Within the Bethe-Salpeter equation (on r²SCAN's bands), fergusonite lutetium niobate (#15) is found to have a binding energy of the lowest singlet exciton by the Bethe-Salpeter equation of 1.014 eV, a height of the first bright exciton above the lowest singlet of 485 meV, a separation of the lowest singlet from the first that isn't dark of 82 meV, a total oscillator strength of the first bright exciton of 0.25 per nm³, a best-polarised oscillator strength of the first bright exciton of 0.8 per nm³ and a height of the lowest singlet exciton above the lowest triplet of 140.4 meV. Within r2SCAN, Ba5PdInPb (Fmmm) is found to have a volume of 42 Å³ per atom. Within HSE06, NiAs-type magnesium telluride (#194) is found to have a calculated band gap of 1.5 eV. Experiment gives MgTe (phase not stated) a band gap of 3.6 eV. Sc<sub>2</sub>NiSn<sub>6</sub> (#65) was studied in r2SCAN, where its formation energy equals -0.4 eV per atom.